{"formula": "strontium zinc chloride SrZnCl₄", "sg": "#88", "case": "temperature: 300 K", "xc": "r2SCAN+rVV10", "median MFP of heat-carrying phonons [nm]": 18, "median heat-carrier speed [km/s]": 2.0, "median lifetime of heat-carrying phonons [ps]": 7.4}
{"formula": "Ba2 Ge1 S4", "sg": "#62", "xc": "r2SCAN+rVV10", "E_hull [meV/atom]": 15, "atomisation energy per atom [eV atom⁻¹]": 4.70, "crystal density [g/cm^3]": 4.20, "measured": "density 4.185 g/cm³ (orthorhombic, calculated from X-ray cell)"}
{"formula": "tri-alpha-PbO2-type zinc tantalate", "xc": "r²SCAN", "low-frequency dielectric constant": 40.4, "measured": "static permittivity 38 (ceramic, 298 K)"}
{"formula": "yttrium gallium telluride Y₂Ga₂Te", "sg": "#166", "xc": "PBEsol+SOC", "(1/ρ)(dρ/dT) at 300 K [% per K]": 0.36, "resistivity ρ at T = 77 K [uOhm cm]": 4.8, "8 nm wire resistivity at 300 K along the best of three axes [uOhm cm]": 75, "current-weighted electron mean free path at 300 K [nm]": 14, "Drude momentum relaxation time at 300 K [fs]": 23, "electronic thermal conductivity κe at 300 K estimated using the Wiedemann-Franz law [W/m-K]": 25}
{"formula": "orthorhombic dicalcium stannide", "case": "temperature: 600 K", "xc": "r²SCAN", "lattice thermal conductivity (kL) [W/m-K]": 0.79, "isotope-pure lattice thermal conductivity (LTC) [W/m-K]": 0.80, "lattice thermal conductivity κL for 100 nm grains [W/m-K]": 0.69, "lattice heat diffusivity [mm²/s]": 0.61, "CV [MJ/(m³ K)]": 1.29, "heat-capacity-weighted anharmonic linewidth (% of frequency)": 4.9}
{"formula": "zirconium platinum silicide ZrPtSi", "sg": "#62", "xc": "HSE06+SOC", "intrinsic σ/τ along the a axis at 300 K [×10¹⁸ per Ω m s]": 14, "intrinsic σ/τ along the a axis at 600 K [×10¹⁸ per Ω m s]": 16, "intrinsic σ/τ along the a axis at 900 K [×10¹⁸ per Ω m s]": 19, "intrinsic b-axis conductivity per unit relaxation time (σb/τ) at T = 300 K [×10¹⁸ per Ω m s]": 30, "intrinsic b-axis conductivity per unit relaxation time (σb/τ) at T = 600 K [×10¹⁸ per Ω m s]": 36, "intrinsic b-axis conductivity per unit relaxation time (σb/τ) at T = 900 K [×10¹⁸ per Ω m s]": 44}
{"formula": "C₁₀H₁₀Br₄MnN₂", "sg": "#15", "xc": "HSE", "optical permittivity ε_opt": 3.49, "index of refraction (n)": 1.87, "birefringence Δn": 0.246, "sub-bandgap reflectance": 0.092, "electronic part of the polarisability (αel) [Å³ per formula unit]": 35.8}
{"formula": "LaS2", "sg": "Pnma", "xc": "HSE06+SOC", "Sa (undoped, 900 K) [μV K⁻¹]": -73, "undoped b-axis Seebeck coefficient at 900 K [μV K⁻¹]": -757, "thermoelectric power of the undoped crystal parallel to the c axis at 900 K [μV K⁻¹]": -218}
{"formula": "Sr2Si5N8", "sg": "Pmn21", "xc": "r²SCAN", "root-mean-square displacement of Sr along one axis at 0 K [Å]": 0.042, "root-mean-square displacement of Si along one axis at 0 K [Å]": 0.039, "root-mean-square displacement of N along one axis at 0 K [Å]": 0.054}
{"formula": "antiperovskite Sc3AlC", "sg": "Pm-3m", "xc": "r²SCAN", "NN Sc–C separation [Å]": 2.25, "NN Sc–Al separation [Å]": 3.18}
{"formula": "chalcopyrite BeGeAs₂", "xc": "HSE06+SOC", "intrinsic electron or hole concentration at 600 K [per cm³]": 3e+14, "intrinsic electron or hole concentration at 900 K [per cm³]": 3.1e+16}
{"formula": "Ba1 F5 I1 Sn2", "sg": "#51", "case": "free carriers (electrons)", "xc": "r2SCAN+SOC", "max. power factor/τ (T = 300 K) [×10¹⁰ W/(m K² s)]": 14, "max. power factor/τ (T = 600 K) [×10¹⁰ W/(m K² s)]": 34, "max. power factor/τ (T = 900 K) [×10¹⁰ W/(m K² s)]": 52}
{"formula": "intermetallic YPt₂In", "sg": "#194", "xc": "r²SCAN", "⟨v_F²⟩^(1/2) [×10⁶ m/s]": 0.54, "ω_log [meV]": 10, "α²F(ω)/ω-weighted RMS phonon energy [meV]": 12, "EPC constant λ × second moment of the phonon energy ⟨ω²⟩ [meV²]": 69, "λ-weighted median phonon energy [meV]": 10, "phonon cutoff energy [meV]": 23}
{"formula": "Ag3NbSe4", "sg": "P-43m", "case": "at 600 K", "xc": "r2SCAN+rVV10", "median MFP of heat-carrying phonons [nm]": 16, "median heat-carrier speed [km/s]": 1.3, "median lifetime of heat-carrying phonons [ps]": 11}
{"formula": "La2 O5 S2 Zr2", "sg": "#139", "case": "free carriers (electrons)", "xc": "HSE06+SOC", "maximum PF/τ at 600 K with a Seebeck coefficient of at least 100 μV/K in magnitude [×10¹⁰ W/(m K² s)]": 9.7, "maximum PF/τ at 900 K with a Seebeck coefficient of at least 100 μV/K in magnitude [×10¹⁰ W/(m K² s)]": 17}
{"formula": "potassium lead oxide K₄PbO₄", "sg": "#2", "case": "mobile holes (h⁺)", "xc": "r2SCAN+SOC", "remark": "The holes are so heavy that they may hop rather than move in bands, which the calculation assumes", "thermopower at 600 K for a doping level of 1e+18 cm⁻³ [μV K⁻¹]": 881, "thermopower at 600 K for a doping level of 1e+19 cm⁻³ [μV K⁻¹]": 683, "thermopower at 600 K for a doping level of 1e+20 cm⁻³ [μV K⁻¹]": 484, "thermopower at 600 K for a doping level of 1e+21 cm⁻³ [μV K⁻¹]": 286}
{"formula": "As1 Ca1 S3", "sg": "#14", "xc": "r²SCAN", "frequency of the most intense IR-active phonon [cm⁻¹]": 237, "IR intensity of the most intense mode [km/mol]": 222, "sum of IR intensities [km/mol]": 1423, "largest ωLO among the polar modes [cm⁻¹]": 461}
{"formula": "As4 Ga4 Hg1 S1", "sg": "#160", "case": "temperature: 300 K", "xc": "r²SCAN", "κL along a in a single 100 nm grain [W/m-K]": 6.2, "intragrain lattice thermal conductivity along b for a grain size of 100 nm [W/m-K]": 6.2, "lattice thermal conductivity along the c axis within a single 100 nm grain [W/m-K]": 1.1}
{"formula": "platinum gold fluoride PtAuF₆", "sg": "#2", "xc": "r²SCAN", "remark": "without LO-TO splitting", "highest Γ-point phonon frequency [cm⁻¹]": 628}
{"formula": "CaIrO3", "sg": "Pnma", "xc": "r²SCAN", "mean phonon frequency ⟨ω⟩ for Ca atoms [cm⁻¹]": 225, "mean phonon frequency ⟨ω⟩ for Ir atoms [cm⁻¹]": 180, "mean phonon frequency ⟨ω⟩ for O atoms [cm⁻¹]": 426}
{"formula": "lanthanum palladium germanide La₃Pd₄Ge₄", "sg": "#71", "xc": "r²SCAN", "ωp (E ∥ a) [eV]": 4.0, "ħω_p,b [eV]": 3.5, "Drude plasma energy ħω_p in the c direction [eV]": 2.6}
{"formula": "γ-lithium iron(III) oxide", "sg": "#141", "xc": "r2SCAN+U", "magnetic moment [μB per atom]": 0.00}
{"formula": "As1 Ga3 O7", "sg": "#160", "xc": "r²SCAN", "phonon free energy at 50 K [meV/atom]": 75, "phonon free energy at 100 K [meV/atom]": 74, "phonon free energy at 200 K [meV/atom]": 65, "phonon free energy at 298 K [meV/atom]": 50, "phonon free energy at 600 K [meV/atom]": -32, "phonon free energy at 1000 K [meV/atom]": -195}
{"formula": "silver phosphate", "sg": "#31", "case": "mobile holes (h⁺)", "xc": "r2SCAN+SOC", "remark": "The undoped crystal's own electrons and holes change the coefficient by 10 μV/K or more up to 10¹⁹ per cm³ at 600 K and up to 10²⁰ at 900 K, and the second set's often at heavier doping and lower temperature too. Those values, of which some even have their sign reversed, hang on the gap, and on giving electrons and holes the same relaxation time. r2SCAN usually makes a gap too narrow. HSE06 gives these bands a gap of 1.85 eV", "thermopower at 900 K for a doping level of 1e+18 cm⁻³ [μV K⁻¹]": -318, "thermopower at 900 K for a doping level of 1e+19 cm⁻³ [μV K⁻¹]": -131, "thermopower at 900 K for a doping level of 1e+20 cm⁻³ [μV K⁻¹]": 418, "thermopower at 900 K for a doping level of 1e+21 cm⁻³ [μV K⁻¹]": 253}